Sn incorporated on Ga or In sites at the In0.5Ga0.5P/GaAs(001) heterojunction interface, 1.56×10¹⁴ per cm² | r²SCAN | energy relative to the main interface site (in place of Ga, in the interior of GaAs): 0.07 eV | energy relative to the main interface site (in place of Ga, in the eighth atomic layer of GaAs): 0.06 eV | energy relative to the main interface site (in place of Ga, in the fourth atomic layer of GaAs): 0.02 eV | energy relative to the main interface site (in place of Ga, in the second atomic layer of GaAs): 0.00 eV | energy relative to the main interface site (in place of In, in the first atomic layer of In0.5Ga0.5P): 0.09 eV | energy relative to the main interface site (in place of Ga, in the first atomic layer of In0.5Ga0.5P): 0.08 eV
Ge→Sn substitution at the NiGe(212)/Ge(001) junction interface, 1.55×10¹⁴ per cm² | r²SCAN (remark: the contact is strongly strained; an idealized interface; this method failed its lab check) | energy relative to the main interface site (in place of Ge, in the interior of NiGe): 0.44 eV